DFT results

Q: What does r²SCAN give for BeSe$_4$Zn$_3$(110) (space group I$\bar{4}$2m) (ZnBeSe$_2$ termination above Se, from the bulk band edges)?
A: The ionization potential is 6.05 eV.

Task: estimate the r²SCAN result for lead fluoride sulfate(001) (space group C2/c) (Pb termination above O).
Answer: surface energy 0.32 J/m2

Q: What does r2SCAN+rVV10 with HSE06 band edges give for a Se vacancy defect (VSe) in Ag$_2$S$_2$SeSn (space group Cmc2$_1$) (remark: further charges may be stable)?
A: The unpaired electrons (charge 0) is 0.00 and the unpaired electrons (charge -1) is 1.

Task: estimate the r2SCAN with HSE06 band edges result for Ta on In's site in wolframite InTaO4 (space group P2/c) (in the growth that favours it most).
Answer: formation energy with Fermi level in mid gap -1.68 eV